Computed values

With r2SCAN+rVV10, we obtain for the reaction Si2H6(g) + Cl* → SiH3* + SiH3Cl(g) (exchange with a surface group; the two bonds swap partners) at a surface Si atom that is rebonded to a step on Cl-covered Si(001)-2×1 with rebonded SB steps (4.73 nm² cell) (remark: not checked against measurements; includes a rearrangement after desorption; other bonds change too; the product isn't quite the equation's) a desorption energy of the gaseous product of -1.77 eV.
With r2SCAN+rVV10, we obtain for the etch step (*O)3SiH + HF(g) + NH3(g) → (*O)2SiHF + *OH + NH3(g) (HF breaking the Si-O back bond, with NH3 as the proton's relay) on α-cristobalite SiO2(101) with 4.9 Si-H per nm² (1.63 nm² surface cell) (remark: not checked against measurements; a better way to the gas may need less) a desorption energy of the gaseous product of 0.63 eV.
With HSE06-D3(BJ)//r2SCAN+rVV10, we obtain for the etch step *OH + *OH → *O + H2O(g) (H2O forming from OH and a neighbouring OH; once the site has reacted with 2 HF) on bare amorphous HfO2 (1.19 nm² cell) (remark: not checked against measurements; a better way to the gas may need less; one patch of a glass that a learned potential made) a desorption energy of the gaseous product of 1.02 eV.
Calculations on the reaction N-Ti(NMe2)3* + NH3 → N-Ti(NH2)(NMe2)2* + HNMe2 (co-reactant's ligand exchange; following N-H* + Ti(NMe2)4 → N-Ti(NMe2)3* + HNMe2; the grafted Ti is bonded to one NH of the surface) on β-Si3N4(0001) with 6.0 NH2 and 6.0 NH per nm² (1.50 nm² cell) with HSE06-D3(BJ)//r2SCAN+rVV10 (remark: not checked against measurements; includes a rearrangement after desorption) yield a desorption energy of the gaseous product of -0.28 eV.
Calculations on the reaction AsH3(g) + Cl* → AsH2* + HCl(g) (exchange with a surface group; the two bonds swap partners) at a surface Ge atom next to Ge on Cl-covered Si(001)-2×1 (2.36 nm² surface cell) with ωB97M-V//r2SCAN+rVV10 with a CCSD(T) cluster correction (remark: not checked against measurements; includes a rearrangement after desorption) yield a desorption energy of the gaseous product of -0.16 eV.
With r2SCAN+rVV10, we obtain for the etch step *Pt + *F → PtF(g) (the Pt is an adatom, and takes F from the terrace) on Pt(111) with 0.9 F/nm² on the terrace (1.07 nm² surface cell) (remark: not checked against measurements; its electronic state is in doubt; the open-shell product is less sure) a desorption energy of the gaseous product of 4.94 eV.
With rev-vdW-DF2//r2SCAN+rVV10, we obtain for the etch step *MoCl3 + *Cl → MoCl4(g) (the Mo is an adatom, and takes Cl from the terrace) on Mo(110) with 5.4 Cl per nm² on its terrace (1.12 nm² cell) (remark: not checked against measurements; a structure isn't fully relaxed; its electronic state is in doubt; the open-shell product is less sure) a desorption energy of the gaseous product of 4.95 eV.
With HSE06-D3(BJ)//r2SCAN+rVV10, we obtain for the etch step (*C)3Si(OH) + HF(g) + H2O(g) → (*C)2SiF(OH) + *CH + H2O(g) (HF breaking the Si-C back bond, with H2O as the proton's relay) on 4H-SiC(0001), with one OH on each top Si atom (0.98 nm² cell) (remark: not checked against measurements; a better way to the gas may need less; on the hexagonally stacked one of this polytype's two terraces) a desorption energy of the gaseous product of 0.41 eV.